Simulation summary

At the r2SCAN meta-GGA level, Ni4Zn8In (I4/mmm) shows a (ρλ)_max (worst transport axis) of 16.5 ×10⁻¹⁶ Ω m². At the r2SCAN+rVV10 level, C6H20Br2N2O2 (P-1) shows a stiffness matrix element C24 of 1.1 GPa, a stiffness matrix element C25 of -3.2 GPa, a stiffness matrix element C26 of 3.3 GPa, a stiffness matrix element C34 of 0.0 GPa, a stiffness matrix element C35 of 4.0 GPa and a stiffness matrix element C36 of -0.8 GPa. According to r2SCAN shifted to the HSE06 gap, ScSe2 (C2/m) has a RI (long-wavelength limit) of 2.99, a clamped-ion dielectric permittivity ε(∞) of 8.93, a refractive index n (λ = 589 nm) of 3.52, a long-wavelength Δn of 0.609, a birefringence value (Δn) at λ = 589 nm of 0.909 and a threshold energy for direct absorption of 1 per micrometer of 2.04 eV. At the r2SCAN meta-GGA level, Tl3IrF6 (Immm) shows a Tl 6s electron count per atom (filled states) of 1.8, a thallium 6s band centre (filled states only, valence band top at zero) of -4.14 eV, a Tl 6p electron count per atom (filled states) of 0.4, a thallium 6p band centre (filled states only, valence band top at zero) of -5.01 eV, an Ir 5d electron count per atom (filled states) of 7.0 and an iridium 5d band centre (filled states only, valence band top at zero) of -1.75 eV. At the r2SCAN meta-GGA level, Hf3NbRh2 (P4/mmm) shows a V_zz(Nb) of 10.5 ×10²¹ V/m², an electric field gradient asymmetry η at the niobium nucleus of 0.00, a Nb quadrupolar coupling constant C_Q (absolute value) of 80.9 MHz, a Nb NQR frequency ν_NQR (highest line) of 13.5 MHz, a V_zz(Rh) of -6.02 ×10²¹ V/m² and an electric field gradient asymmetry η at the rhodium nucleus of 0.00. At the r2SCAN+rVV10 level, ErSeI (Pmmn) shows a stiffness matrix element C44 of 11.6 GPa, a stiffness matrix element C55 of 13.3 GPa and a stiffness matrix element C66 of 21.7 GPa. According to HSE06 hybrid DFT, K2U2TiTe6 (C2/m) has a calculated minimum direct band gap of 0.66 eV. At the r2SCAN meta-GGA level, Au8SnSb2 (P-1) shows a mean atoms-in-molecules (AIM) charge on Au of -0.27 e, a mean atoms-in-molecules (AIM) charge on Sn of 0.91 e and a mean atoms-in-molecules (AIM) charge on Sb of 0.63 e. At the r2SCAN meta-GGA level, Ti4Mn3Ir (Pmmm) shows a shear modulus G of 79.7 GPa, an E-modulus of 203 GPa, a Poisson's ratio of 0.27, a volumetric mass density of 8.29 g/cc, a bulk modulus of elasticity of 149 GPa and a universal anisotropy of 0.19. According to r2SCAN+U, YCrO4 (I4122) has an effective mass of holes in the a–b plane of 11 mₑ and an effective hole mass along the crystallographic c axis of 2.9 mₑ. At the r2SCAN meta-GGA level, MoMnRhSi (F-43m) shows an orbital-resolved DOS at E_F for Mo 4d (eV⁻¹ per Mo atom) of 0.61, an orbital-resolved DOS at E_F for Mn 3d (eV⁻¹ per Mn atom) of 0.15, an orbital-resolved DOS at E_F for Rh 4d (eV⁻¹ per Rh atom) of 0.32 and an orbital-resolved DOS at E_F for Si 3p (eV⁻¹ per Si atom) of 0.098. According to r2SCAN meta-GGA, La7Zn (Fm-3m) (remark: metallic, and in good metals electrons carry most of the heat) has a B/G of 1.67, a P-wave velocity V_P of 2.75 km/s, a S-wave velocity V_S of 1.59 km/s, a Debye velocity of 1.76 km/s, a Debye characteristic temperature of 164 K and a κ_ph,min of 0.32 W/(m·K). At the r2SCAN meta-GGA level, 121Sb Mössbauer spectroscopy of HfZrCSb (P-3m1) shows a Sb IS vs. InSb of 0.43 mm/s, a nuclear quadrupole coupling constant of antimony of 8.16 mm/s, a V_zz(Sb) of -18.6 ×10²¹ V/m² and an electric field gradient asymmetry η at the antimony nucleus of 0.00. At the r2SCAN meta-GGA level, YNi3Pt2 (P6/mmm) shows an absolute value of the spin moment μ_S at the Ni site (SOC included) of 0.68 Bohr magnetons, an absolute value of the spin moment μ_S at the Pt site (SOC included) of 0.16 Bohr magnetons and a net spin magnetisation including spin-orbit coupling of 2.06 μB per formula unit. According to r2SCAN+rVV10, C12H9F3N2Si (P-1) has a N 2p electron count per atom (filled states) of 3.1, a nitrogen 2p band centre (filled states only, valence band top at zero) of -4.74 eV, a H 1s electron count per atom (filled states) of 0.7, a hydrogen 1s band centre (filled states only, valence band top at zero) of -5.49 eV, a Si 3p electron count per atom (filled states) of 0.9 and a silicon 3p band centre (filled states only, valence band top at zero) of -5.75 eV. At the r2SCAN shifted to the HSE06 gap + SOC level, LiBiW2O8 (P2/c) shows a RI (long-wavelength limit) of 2.28, a clamped-ion dielectric permittivity ε(∞) of 5.21, a refractive index n (λ = 589 nm) of 2.39, a long-wavelength Δn of 0.148, a birefringence value (Δn) at λ = 589 nm of 0.188 and an Abbe's number of 15.